the reaction CHCHCCHCH* + O* → CHCHCCHC* + OH* on Ni(111) / rev-vdW-DF2 (remark: this method missed its lab check) / activation barrier from the separately adsorbed reactants 1.51 eV